Simulation summary

1. an O vacancy with added 2 Cl near the interface of amorphous HfO2 on amorphous In2O3, 0.6 Å into the amorphous In2O3 from interface 1: HSE06 hybrid DFT (remark: one site in one model; a metastable level; includes a wider rearrangement of the stack; this method missed its lab check) thermodynamic transition level ε(+1/0) relative to the valence band maximum of amorphous In2O3 1.04 eV